{"formula": "BaMn2P2", "sg": "I4/mmm", "xc": "r2SCAN, Reuss's bound at 300 K", "Reuss bulk modulus at 300 K by r2SCAN [GPa]": 51.8}
{"formula": "Fe6Ga2B", "sg": "P-62m", "xc": "GGA-PBEsol", "mean spin polarisation of a current that phonons alone scatter [%]": 89, "largest spin polarisation along any direction of a current that phonons alone scatter [%]": 92, "size of the mean spin polarisation of a current that phonons alone scatter [%]": 89, "phonon-limited resistivity at 300 K along the best direction [μΩ cm]": 14.59}
{"formula": "SrGa2S4", "sg": "Cccm", "xc": "r²SCAN", "lattice thermal conductivity along a at 300 K by the Boltzmann equation in r2SCAN [W/(m K)]": 6.51, "lattice thermal conductivity along b at 300 K by the Boltzmann equation in r2SCAN [W/(m K)]": 2.46, "lattice thermal conductivity along c at 300 K by the Boltzmann equation in r2SCAN [W/(m K)]": 2.44, "free path beyond which half of the heat is carried at 300 K by the Boltzmann equation in r2SCAN [nm]": 26.1, "mean lattice thermal conductivity with one isotope of each element at 300 K by the Boltzmann equation in r2SCAN [W/(m K)]": 3.83, "share of the heat-carrying phonons' scattering that is by four-phonon collisions at 300 K by the Boltzmann equation in r2SCAN [%]": 7.0}
{"formula": "Ba2CuSi2O7", "sg": "P-421m", "xc": "r2SCAN+U", "calculated band gap [eV]": 2.33}
{"formula": "BeRh2O4", "sg": "Pnma", "xc": "r²SCAN", "magnetic moment [μB/atom]": 0.00}
{"formula": "TbAlH6", "sg": "R-3", "xc": "r²SCAN", "formation energy [eV/atom]": -0.37}
{"formula": "RaAg2GeS4", "sg": "I-42m", "xc": "r2SCAN+rVV10, harmonic", "lowest phonon among the waves that double the cell (negative if imaginary) by r2SCAN [cm⁻¹]": 20, "highest phonon at Γ without the LO shift by r2SCAN [cm⁻¹]": 391, "lowest optical phonon at Γ (negative if imaginary) by r2SCAN [cm⁻¹]": 7, "top of the phonon spectrum by r2SCAN [cm⁻¹]": 411}
{"formula": "HoBi(AsO4)2", "sg": "I-4m2", "xc": "r²SCAN", "lattice thermal conductivity in its best direction at 300 K by the Boltzmann equation in r2SCAN [W/(m K)]": 6.58}
{"formula": "Y4HfN5", "sg": "I4/m", "case": "(001)-oriented surface", "xc": "r²SCAN", "work function [eV]": 1.70}
{"formula": "P4O7S", "sg": "P-1", "xc": "HSE", "calculated band gap [eV]": 5.16}
{"formula": "ZnInAlSe4", "sg": "I-4", "xc": "HSE", "calculated band gap [eV]": 2.43}
{"formula": "LaSnBi", "sg": "Cmcm", "xc": "r2SCAN+rVV10", "ratio of the second-greatest to the greatest of the three principal plasma energies": 0.92, "share of sunlight that a flat surface absorbs [%]": 42, "transmittance of daylight through a film 10 nm thick [%]": 31, "plasmonic quality −ε1/ε2 at 1064 nm": 0.50, "reflectance at 1064 nm [%]": 69, "contrast of the reflectance between polarisations at 1064 nm [points]": 30}
{"formula": "Ga2SiO5", "sg": "P-1", "xc": "r²SCAN", "lattice thermal conductivity in its best direction at 300 K by the Boltzmann equation in r2SCAN [W/(m K)]": 9.33}
{"formula": "Th2NiIr", "sg": "P21/m", "xc": "r²SCAN", "volume [Å³/atom]": 22.7}
{"formula": "strontium scandate", "sg": "Cmcm", "xc": "r²SCAN", "formation energy [eV/atom]": -3.62}
{"formula": "Cd2SbBr", "sg": "I-42d", "xc": "r2SCAN's bands fitted to HSE06's (with spin-orbit coupling)", "band gap of the bands used, in HSE06 with spin-orbit coupling [eV]": 1.13}